According to PET-MAD-S 1.6 (machine-learned potential), trigonal Ga6N3P2As [P3m1, No. 156] has an elastic constant C44 of 53.39 GPa, a Poisson's ratio (Hill average) of 0.274 and a Vickers hardness (empirical estimate) of 9.047 GPa.
At the SevenNet-0 (machine-learned potential) level, hexagonal TaVN2 [P-6m2, No. 187] shows an elastic constant C44 of 37.79 GPa.
At the MACE-MPA-0 (machine-learned potential) level, trigonal Ta2VC3 [P-3m1, No. 164] shows an elastic constant C44 of 222.9 GPa, a Poisson's ratio (Hill average) of 0.248, a longitudinal speed of sound in a polycrystal of 7.085 km/s, a transverse speed of sound in a polycrystal of 4.103 km/s and an elastic Debye temperature of 619.0 K.
At the PET-OMAD-S (machine-learned potential) level, rhombohedral SnGeSTe [R3m, No. 160] shows an elastic constant C44 of 35.47 GPa, a Poisson's ratio (Hill average) of 0.255, a longitudinal speed of sound in a polycrystal of 3.527 km/s, a transverse speed of sound in a polycrystal of 2.022 km/s and an elastic Debye temperature of 228.3 K.